First-principles data

Q: What does r2SCAN give for intermetallic BaAg₃Ga₂ in C2/m?
A: The interband ε2 (0.5 eV) is 81, the interband ε2 (0.75 eV) is 55, the interband ε2 (1 eV) is 44, the interband ε2 (1.25 eV) is 31, the interband ε2 (1.5 eV) is 23 and the interband ε2 (2 eV) is 12.

Task: estimate the r2SCAN result for intermetallic CoRh₄Zn₂Sn in P4/mmm.
Answer: interband ε2 (3 eV) 14 and interband ε2 (5 eV) 5.9

Task: estimate the r2SCAN result for SrPtAsO₆ in P312.
Answer: interband ε2 (0.5 eV) 6.0, interband ε2 (0.75 eV) 4.2, interband ε2 (1 eV) 0.92, interband ε2 (1.25 eV) 0.90, interband ε2 (1.5 eV) 2.2 and interband ε2 (2 eV) 1.2

Q: What does r2SCAN give for Cu₁₂Al₃Si (copper aluminum silicide) in P4/mmm?
A: The interband ε2 (3 eV) is 11 and the interband ε2 (5 eV) is 7.0.

Task: estimate the r2SCAN result for intermetallic Os₂Al₃ in I4/mmm.
Answer: interband ε2 (3 eV) 9.8 and interband ε2 (5 eV) 11

Task: estimate the r2SCAN result for CaAuSb (calcium gold antimonide) in P6₃/mmc.
Answer: interband ε2 (0.5 eV) 12, interband ε2 (0.75 eV) 10, interband ε2 (1 eV) 7.5, interband ε2 (1.25 eV) 6.3, interband ε2 (1.5 eV) 6.8 and interband ε2 (2 eV) 23

Q: What does r2SCAN give for SmPdAl in Pnma?
A: The interband ε2 (0.5 eV) is 43, the interband ε2 (0.75 eV) is 43, the interband ε2 (1 eV) is 41, the interband ε2 (1.25 eV) is 37, the interband ε2 (1.5 eV) is 31 and the interband ε2 (2 eV) is 18.

Task: estimate the r2SCAN result for Ag8In2Al in C2/m.
Answer: interband ε2 (3 eV) 10 and interband ε2 (5 eV) 3.3

Task: estimate the r2SCAN result for CrBe12 in I4/mmm.
Answer: interband ε2 (3 eV) 17 and interband ε2 (5 eV) 12

Task: estimate the r2SCAN result for intermetallic Sc₅PdIn₄ in P4/mmm.
Answer: interband ε2 (3 eV) 12 and interband ε2 (5 eV) 11

Task: estimate the r2SCAN result for intermetallic MgIn₂Ga in P4/mmm.
Answer: interband ε2 (0.5 eV) 75, interband ε2 (0.75 eV) 135, interband ε2 (1 eV) 115, interband ε2 (1.25 eV) 49, interband ε2 (1.5 eV) 28 and interband ε2 (2 eV) 19

Q: What does r2SCAN give for ScRh3B2 in P6/mmm?
A: The interband ε2 (3 eV) is 15 and the interband ε2 (5 eV) is 7.0.